Computed values

Calculations on the band of the O-H stretch of OH bonded to Hf (the highest in wavenumber of 3 such; one mode per cell) at the reacting site before the step Hf-O-H* + Hf(NMe2)4 → Hf-O-Hf(NMe2)3* + HNMe2 (earlier: HfCl4 binds at O-H and loses Cl as HCl, then H2O replaces the grafted group's Cl with OH, releasing HCl (three times)) on α-cristobalite SiO2(101) with 4.9 single silanols per nm² (1.6 nm² cell) with DFT (PBEsol) (remark: such values missed their lab check in r2SCAN+rVV10) yield a wave number (harmonic) of 3828 cm^-1.